ZnGeAsP (R3m) was studied in DFT (r2SCAN), where its ε_2 at 3 eV excluding the intraband (Drude) term equals 7.9 and its ε_2 at 5 eV excluding the intraband (Drude) term equals 17.